When the band of the bend of OH bonded to Si (mixed with the Si-O stretch of OH bonded to Si; motion of the slab's own bonds; 2 modes per cell) at the reacting site before the step O-H* + HfCl4 → O-HfCl3* + HCl on α-cristobalite SiO2(101) slab bearing 4.9 single silanols (≡Si-OH) per square nanometer of surface (lateral cell size 1.6 nm²) is calculated with rev-vdW-DF2 (remark: such values missed their lab check in r2SCAN+rVV10), the intensity-weighted ⟨ν̃_harm⟩ is 977 cm⁻¹.